{"compound": "reaction Ru(C2H5)Cp(CO)2* → Ru(C2H5)(CO)2* + (Cp)* on Ru(0001)", "method": "rev-vdW-DF2", "remark": "this method puts whole depositions too far uphill", "energy of reaction with all species adsorbed separately [eV]": -1.27}
{"compound": "surface reaction CH2CH(ads) + O(ads) → CH2C(ads) + OH(ads) on Mo(111)", "method": "r2SCAN+rVV10//rev-vdW-DF2", "remark": "not checked against measurements", "energy of reaction with all species adsorbed separately [eV]": 0.15}